fcc Cu Σ3(112)[11̄0] symmetrical tilt grain boundary with P solute, one solute atom per 0.63 nm²; RPBE (remark: only its sign in r2SCAN was checked against measurements); Δ(2γ_int) per solute atom in the Rice-Wang model, solute at its most stable site on either fracture surface (negative = embrittling): -0.79 eV